formula; space group; case; method; result
WPt3; Pm-3m; -; DFT (PBEsol); "DOS near E_F (about ±0.2 eV) 1.594 states/eV per atom; mean Fermi speed 2.894 10⁵ m/s; isotropically averaged Drude plasma energy 5.553 eV; ⟨ρλ⟩ (orientational average) 5.441 10⁻¹⁶ Ω m²"
B19 TiPt; Pmma; +2% biaxial strain in the (001) plane; DFT (r2SCAN); "DOS near E_F (about ±0.2 eV) 0.935 states/eV per atom; mean Fermi speed 3.397 10⁵ m/s; E_strain 14.66 meV per atom; avg. in-plane stress (+ = tension) 7.141 GPa"